Computed values

Calculations on Co4SiGe [Pmc21] (on the lattice of Ru4SiGe) with r2SCAN meta-GGA yield a magnetization M of 0.9 μB/atom.
With PBEsol+SOC, we obtain for orthorhombic VRhCoPt [Pmmm] a magnetization M of 0.1 μB/atom.
Calculations on α-O [C2/m] with BEEF-vdW (remark: doubtful: it relaxed to a cell whose proportions differ from the given one's by over 8%) yield a magnetization M of 1.0 μB/atom.
Calculations on Ti3VO8 [Immm] (+1.5% biaxial strain in the (100) plane, other dimensions held) with r2SCAN meta-GGA yield a magnetization M of 0.1 μB/atom.
With r2SCAN-L, we obtain for tetragonal Mn2AlSi [I4/mmm] (moments aligned ferromagnetically) a magnetization M of 1.0 μB/atom.
With r2SCAN+rVV10, we obtain for Mn3Si [Pm-3m] (on the lattice of Mn3Ge) a magnetization M of 2.3 μB/atom.
Calculations on rhombohedral LiFeSn2O6 [R3] (spin spiral with a rotation angle of 120°) with PBEsol+U yield a magnetization M of 0.0 μB/atom.
Calculations on rhombohedral Fe6Co [R-3m] with GGA-PBEsol yield a magnetization M of 2.2 μB/atom.
With rSCAN, we obtain for cubic NbCo2Si [Fm-3m] a magnetization M of 0.7 μB/atom.
With rVV10, we obtain for trigonal V2Sn3Se10 [P-3m1] (at a pressure of 4 GPa) a magnetization M of 0.2 μB/atom.
Calculations on FeCoPd6 [P4/mmm] with r2SCAN meta-GGA yield a magnetization M of 1.0 μB/atom.
Calculations on monoclinic MnGeSe4 [P2/m] (magnetic moments reversed on every other (100) plane) with HSE06 hybrid DFT yield a magnetization M of 0.0 μB/atom.